harmonic transition-state theory on r2SCAN+rVV10//rev-vdW-DF2 run on the reaction cyclo[C(CHC)CH(O)CHCCCH]* → cyclo[C(CH)CH(O)CHCCCH]* + C* on Ru(10-11) (remark: the same calculation in rev-vdW-DF2 missed its lab check on barriers) finished: base-10 logarithm of the forward reaction rate constant in s⁻¹ at 200 °C = 2.5, base-10 logarithm of the forward reaction rate constant in s⁻¹ at 300 °C = 4.4, base-10 logarithm of the forward reaction rate constant in s⁻¹ at 400 °C = 5.7, base-10 logarithm of the per-site reverse rate constant in s⁻¹ at 300 °C and unit coverages = -0.4
harmonic transition-state theory on r2SCAN+rVV10//rev-vdW-DF2 run on CNH* → CN* + H* on the N-terminated ε-TaN(10-11) surface (remark: the same calculation in rev-vdW-DF2 missed its lab check on barriers; a much lower path may exist) finished: base-10 logarithm of the forward reaction rate constant in s⁻¹ at 200 °C = 2.4, base-10 logarithm of the forward reaction rate constant in s⁻¹ at 300 °C = 4.4, base-10 logarithm of the forward reaction rate constant in s⁻¹ at 400 °C = 5.8, base-10 logarithm of the per-site reverse rate constant in s⁻¹ at 300 °C and unit coverages = -2.9